Computed values

| formula | space group | theory | electronic density of states near the Fermi level (within about 0.2 eV) [states/eV per atom] | ΔE relative to Amm2 [meV per atom] |
|---|---|---|---|---|
| AlKO6Zr2 | Fm-3m, #225 | PBEsol | 0.490 | 562.6 |